First-principles data

theta-Al2O3 [C2/m], N on O's site next to a vacancy of Al, charge -3, spin 1/2, on the Al site with 4 O at a mean 1.77 Å and the O site with 3 Al at a mean 1.83 Å, about Cs symmetry, nucleus: Al with 5 O at 1.87 to 2.06 Å and 1 N at 1.92 Å, 1.92 Å from the atom with the most spin, mean of 2 alike by DD-PBE0 on HSE06 geometries → ²⁷Al quadrupolar coupling constant -7.03 MHz, net unpaired spin inside the atomic Voronoi polyhedron 0.001 electrons